Computed values

Q: What does HSE06 give for Ni9Ga3BC2 (P-3m1, No. 164)?
A: The calculated VBM–CBM gap is 0.00 eV.

Task: estimate the HSE06 result for AgTl2CrCl6(010) surface (C2/m, No. 12) (6.9 Å thick film).
Answer: calculated VBM–CBM gap 2.95 eV